[detailed balance with unit sticking on optB88-vdW//rev-vdW-DF2] CH₃C(CH₃)NH on Al-terminated Ni₂Al₃(10-11) (remark: the same calculation in rev-vdW-DF2 missed its lab check on binding energies): desorption rate constant at 200 °C, log10(k/s⁻¹) = -6.2, desorption rate constant at 300 °C, log10(k/s⁻¹) = -1.9, desorption rate constant at 400 °C, log10(k/s⁻¹) = 1.1
[ωB97M(2) with measured sublimation enthalpies] reaction 1/3 [CuI]3(g) + 1/8 Si2H6(g) → Cu(s) + 1/4 SiI4(g) + 3/8 H2(g) (remark: the same calculation in ωB97M-V missed its lab check): ΔH_rxn(298 K) = -0.13 eV